Calculated properties

Calculations on FeNiGa6 (space group Pmn21) with r²SCAN (remark: doubtful: it includes the strain energy of another functional's geometry) yield a formation energy referenced to the P42/mnm phases of NiGa3 and FeGa3 of -6.561 meV per atom.